* orthorhombic AlGaMo4W2 (Pmmm): HSE06 V/N 15.0 Å3/atom